crystal & space group & experimental value & theory & result \\
\hline
CsCuCdSe2 & I-4m2, #119 & - & HSE06 & theoretical energy gap 2.0 eV \\
CsCdSb & I4_1md, #109 & - & HSE06 & theoretical energy gap 0.0 eV \\
GdPtAu & Pnma, #62 & - & r2SCAN & V/N 21 Å³/atom \\
K2PdBi2 & Cmmm, #65 & - & r2SCAN & enthalpy of formation -0.4 eV per atom \\
RbAuTe2 & P4/mbm, #127 & - & r2SCAN+rVV10 & K_0 22 GPa \\
Fe3OsO8 & P-3m1 & - & r2SCAN+U & volumetric mass density 6.29 g/cm3; decomposition energy (negative if stable) 129 meV/atom; total DOS at the Fermi energy 0.24 per eV per atom \\
Mn2TiRuO6 & Ibca, #73 & - & r2SCAN+U & maximum local moment m_max 4.07 μB; saturation magnetization 0.84 T; spin polarization ratio at the Fermi energy (absolute value) 100 %; magnetic energy difference ΔE = E_other − E_FM (lowest-energy other order) 4 meV per magnetic atom \\
ZrBr2 (zirconium(II) bromide) & Pmn2_1, #31 & ZrBr2 (phase not stated): formation enthalpy = -96.7 kcal/mol (298 K) & r2SCAN+rVV10 & enthalpy of formation -1.5 eV per atom \\